{"formula": "CaY₇Si₃O₁₆(AsO₄)", "sg": "P1", "xc": "r²SCAN", "net magnetization [μB per atom]": 0.0}
{"formula": "Li7Ta11N16", "sg": "P2/c", "xc": "r²SCAN", "net magnetization [μB per atom]": 0.0}